Simulation summary

* Cu₃PSe₂S₂ (P4̄2₁m): r2SCAN meta-GGA calculated electronic band gap 0.71 eV
* Ta₅N₆ (P6₃/mcm), rich: N: r2SCAN meta-GGA surface energy of the easiest face's energetically favored termination at the upper limit of the N chemical potential 1.92 J m⁻²
* LaN₂ (C2/c): r2SCAN meta-GGA bulk modulus K 108 GPa
* Ga10Si2O19 (Cmc21): HSE06 hybrid DFT calculated electronic band gap 4.15 eV
* La₂IrBr₂ (P3̄m1), (0001) face, slab: large: r2SCAN meta-GGA r²SCAN adsorption energy of H -0.43 eV, E_ads of CO (r2SCAN) -0.03 eV, atomic hydrogen adsorption energy minus CO adsorption energy from the r²SCAN meta-GGA -0.41 eV
* Li₁₂Al₁₃O₂₆ (R3̄), (011̄2) face: r2SCAN meta-GGA vacuum work function 6.25 eV
* Mg9Co3Ga4O9 (P4/mmm), (001) surface: r2SCAN meta-GGA (remark: on the Ga side of (001), nearest to Ga) H₂ dissociation barrier starting from the gas-phase molecule at the r2SCAN level 0.28 eV, r2SCAN transition-state energy for H₂ dissociation 0.28 eV
* Mg₂₅SnSe₂₇ (Cm): r2SCAN+rVV10 bulk modulus K 45 GPa
* CuGaHfS₄ (P4₁22), Zn_Cu center: derived from HSE06, and from a hydrogen-like model (on r2SCAN's band mass), and from the study of a defect (r2SCAN, against HSE06's band edges) formation energy of the ionized donor at the CBM 0.39 eV
* LiYTe₅ (Cmcm), compare: mixture: DFT-LDA LDA equilibrium volume 32.88 Å³ per atom, LDA formation energy -0.691 eV atom⁻¹
* Bi₂V₂WMoO₁₄ (P1̄): G0W0 from r2SCAN quasi-particle gap from single-shot GW 3.23 eV
* K2NiF4-type Sr₂TiO₄: r2SCAN's bands and phonons, by Fröhlich's formula Fröhlich polaron coupling constant for the carrier type with stronger coupling, using phonons from r2SCAN 3.6
* Yb₂CrO₆ (C2/c): r2SCAN meta-GGA (remark: the magnetic order is undecided) magnetization M 0.22 μB/atom
* millerite-type NiSe, (101̄1) face: r2SCAN meta-GGA specific surface energy 0.60 J m⁻²
* Li₃Tl₂Cd₆InTe₄Se₈ (P2): r2SCAN+rVV10 magnetization M 0.00 μB/atom
* Hf3GaC2 (P63/mmc): r2SCAN meta-GGA density ρ 11.61 g/cm^3, energy relative to competing phases -8 meV atom⁻¹, atomization energy per atom 7.15 eV atom⁻¹, DOS at the Fermi level 0.20 per eV per atom
* WNiP₈ (P3̄1c): r2SCAN meta-GGA magnetization M 0.00 μB/atom
* CuMg₃₀InV₁₆O₇₂ (P3): r2SCAN meta-GGA density ρ 3.99 g/cm^3, energy relative to competing phases 75 meV atom⁻¹, atomization energy per atom 5.54 eV atom⁻¹
* PbScS₂ (R3̄m), (101̄1) face: r2SCAN meta-GGA specific surface energy 0.39 J m⁻²
* Mg5InAl9Te20 (I-4), (210) surface: r2SCAN+rVV10 specific surface energy 0.57 J m⁻²
* Ca₉W₂O₉ (P4/nmm): r2SCAN meta-GGA magnetization M 0.00 μB/atom
* Cs₂AgYF₆ (Fm3̄m): r2SCAN+rVV10 calculated electronic band gap 3.80 eV
* Ga7Se10 (C2): r2SCAN+rVV10 mean atomic volume 24.8 Å³ per atom
* NaLiLa₆Co₄Zn₂B₄ (P4mm): r2SCAN+rVV10 E_form -0.29 eV atom⁻¹